DFT results

Compound & Space group & Method & Result \\
\hline
BaSbO3 & R-3 & r²SCAN with independent particles and G0W0's gap, at long wavelengths & static birefringence Δn (IPA) 0.013; static refractive index in the independent-particle approximation 2.31 \\
LuTiB4 & P6/mmm & r²SCAN, from the Fermi surface & mean intraband plasma frequency 5.56 eV \\